NiAs-type rhodium monotelluride
functional: DFT-PBEsol
elastic Debye temperature: 253.5 K